DFT results

LAK on r2SCAN geometries run on amorphous InGaZnO4 of low density (4.75 g/cm³), In atom (bonded to 5 O at 2.07 to 2.25 Å), defect-free, quenched sample 5 (remark: such values missed their lab check, which had only other elements; a learned potential made the glass) finished: ¹¹⁵In nuclear quadrupole coupling constant (C_Q) = 108 MHz